Simulation summary

- La₃Au₃Bi₃As (space group R3c, rhombohedral), temperature: 900, bands: hse06, carriers: holes, doping: 19: AMSET without the carriers' screening of phonons (r²SCAN's bands fitted to HSE06's, with spin-orbit coupling) thermoelectric power from AMSET for 10¹⁹ holes/cm³ at 900 K -57 uV/K, (S²σ)_max for hole doping (AMSET, T = 900 K) 40.9 μW/(cm K²), p-type PF_max (AMSET, best axis, 900 K) 42.7 μW/(cm K²), thermoelectric power factor (PF) anisotropy ratio, best/worst axis, with hole doping optimized for the best axis (AMSET, T = 900 K) 1.1, peak p-type ZT at 900 K with an assumed lattice thermal conductivity 1.74